We ran PET-MAD-S 1.6 (machine-learned potential) on Ga3Al2N5 (I-4m2, tetragonal) (+0.5% strain applied along the [001] axis) and found that its volume is 11.0 Å³/atom.
We ran DFT-PBE on Ge2CSe6 (C222, orthorhombic) and found that its formation energy is 0.33 eV/atom.